First-principles data

We ran PBEsol on HfNiP in P-6m2 and found that its lowest optical phonon at the zone centre (negative if imaginary) is 136.4 cm⁻¹. We ran PBEsol on Ba2CN2F2 in P-3m1 and found that its formation energy is -2.2 eV per atom. When PdHfSi in P-6m2 is calculated with LDA, the computed band gap is 0.0 eV. We ran evGW0@PBEsol on PbHfSr4O8 in P2/m and found that its computed band gap is 3.4 eV. We ran HSE06 on yttrium oxytelluride in I4/mmm (+1.6% uniaxial strain along [100], other dimensions held) and found that its computed smallest direct gap is 2.889 eV, its energy relative to the unstrained cell is 2.810 meV/atom and its uniaxial stress, positive in tension is 3.067 GPa. We ran r2SCAN on Ga3InNAs3 in Pm and found that its lattice constant a is 5.426 Å, its lattice constant b is 3.861 Å, its lattice constant c is 7.875 Å, its density is 5.664 g/cm³, its mean distance to the nearest neighbour is 2.243 Å and its β of the conventional cell is 90.44 °. When CaC2N2SeS in P-1 is calculated with optB88-vdW (remark: doubtful: it includes the strain energy of another functional's geometry), the energy of mixing from CaC2N2S2 and CaC2N2Se2 in the C2/c structure is 5.347 meV/atom. When Ta2Mg3CaN6 in P1 is calculated with PET-OMat-S (machine-learned potential), the volume is 14 Å³ per atom. When cubic pyrochlore calcium pyrotantalate is calculated with r2SCAN, the formation energy is -3.3 eV per atom. When Al2LuN3 in Imm2 is calculated with HSEsol, the computed smallest direct gap is 3.241 eV, the hole mass (harmonic mean over directions) is 1.435 m_e, the shear modulus (Hill average) is 71.09 GPa, the Young's modulus (Hill average) is 188.5 GPa, the Poisson's ratio (Hill average) is 0.326 and the longitudinal speed of sound in a polycrystal is 6.649 km/s. When SnGe4SSe4 in R3m (-2% uniaxial strain along [0001]) is calculated with SG4 (remark: doubtful: it relaxed to a cell whose proportions differ from the given one's by over 8%), the energy relative to the unstrained cell is 1.315 meV/atom and the uniaxial stress, positive in tension is -0.961 GPa. When Zn6S4SeTe in P3m1 is calculated with r2SCAN+D4, the formation energy is -0.9 eV per atom. When CuPt-ordered AlGaAs2 (+1.5% biaxial strain in the (0001) plane, other dimensions held) is calculated with HSE06, the computed band gap is 1.4 eV. We ran PBEsol on Pt8Co in I4/mmm (+0.75% biaxial strain in the (001) plane) and found that its magnetic moment is 0.4 μB per atom. When NaLa2TaO6 in P21/c (+3% uniaxial strain along [100], other dimensions held) is calculated with PBEsol, the energy relative to the unstrained cell is 7.561 meV/atom and the uniaxial stress, positive in tension is 5.806 GPa. We ran SevenNet-0 (machine-learned potential) on Bi2YNaO6 in R3 and found that its shear modulus (Hill average) is 35.54 GPa, its Young's modulus (Hill average) is 93.09 GPa, its elastic constant C11 is 149.0 GPa, its elastic constant C12 is 72.55 GPa, its elastic constant C13 is 54.56 GPa and its elastic constant C33 is 96.88 GPa. We ran HISS on InGa3P3Bi in R3m and found that its computed band gap is 0.0 eV. When AlTiAu2 in Fm-3m is calculated with RPA@PBEsol (remark: doubtful: it includes the strain energy of another functional's geometry), the formation energy is -0.5 eV per atom. When HgLiKSe2 in I-4m2 is calculated with MVS, the hole mass (harmonic mean over directions) is 0.500 m_e. When Mg5S3Se2 in Cm (+2.4% biaxial strain in the (001) plane) is calculated with r2SCAN, the lattice constant a is 13.88 Å, the lattice constant b is 4.182 Å, the lattice constant c is 9.970 Å, the density is 2.548 g/cm³, the mean distance to the nearest neighbour is 2.490 Å and the shortest distance from Mg to its first shell of neighbours is 2.463 Å. We ran PBEsol on InCuAgY in F-43m (remark: without LO-TO splitting) and found that its highest zone-center phonon is 176 cm⁻¹. When Y3As2Se in C2/m is calculated with HSE12s, the volume is 24 Å³ per atom. When K2Al2P2S in C2/m is calculated with PET-OMat-S (machine-learned potential), the shear modulus (Hill average) is 19.18 GPa, the Young's modulus (Hill average) is 47.98 GPa, the Poisson's ratio (Hill average) is 0.251, the longitudinal speed of sound in a polycrystal is 5.183 km/s, the transverse speed of sound in a polycrystal is 2.988 km/s and the elastic Debye temperature is 337.9 K. We ran WC on CdB2ZrS3O3 in P1 and found that its formation energy is -1.7 eV per atom.